DFT results

1. hexagonal gallium nitride, substitutional Si on the Ga site (Si_Ga), charge +1, C3v symmetry, local vibrational mode: the 5th highest of 5, in a phonon gap: r2SCAN meta-GGA (remark: its lab check passed, but had no case like this) Δω_harm (²⁸Si→³⁰Si at defect Si) -5.6 1/cm, harmonic ¹⁴N → ¹⁵N isotope shift for an N atom 1.79 Å from the defect Si atom -1.8 1/cm
2. 4H-SiC (space group P63mc), N on C's site next to N on C's site, 4H polytype, charge 0, Cs symmetry, local vibrational mode: the 2nd highest of 2, in a phonon gap: r2SCAN meta-GGA (remark: its lab check passed, but had no case like this) harmonic isotopic shift on replacing both ¹⁴N atoms of the defect with ¹⁵N -13.3 1/cm, change in harmonic wavenumber when one silicon-28 atom 1.86 Å from the defect's nitrogen is replaced by silicon-30 -2.4 1/cm
3. diamond cubic silicon (space group Fd-3m), O–O defect pair (O_i–O_i), charge 0, Cs symmetry, local vibrational mode: the highest of 4, an asymmetric Si-O-Si stretch: r2SCAN meta-GGA harmonic isotopic frequency shift on replacing ¹⁶O with ¹⁸O at both O sites of the defect -49.2 1/cm
4. α-quartz silica, N–H defect pair (N_O–H_i), charge 0, C1 symmetry, local vibrational mode: the highest of 3, mainly a stretch of N-H: r2SCAN meta-GGA deuterium isotopic shift Δν in the harmonic approximation (D substituted for the defect H) -942.4 1/cm, harmonic H/D frequency ratio with the defect's H replaced by D 1.369, harmonic ¹⁴N → ¹⁵N isotope shift for the defect N atom -7.4 1/cm